clean Co(0001), surface Co atom (bonded to H and 9 Co; level with the adsorbate-free surface's top heavy atom; one of 2 alike) beside reacted SiH4 (split into SiH3 (on Co) and H (on Co)), coverage 1.19 per nm² by r²SCAN+rVV10 (remark: other products may be lower) -> bond length Co-H 1.77 Å, shortest bond length Co-Co 2.41 Å, longest bond length Co-Co 2.47 Å